Task: estimate the EAM (force field) result for Pd2Au7 in P-31m.
Answer: cell volume per atom 16 Å^3/atom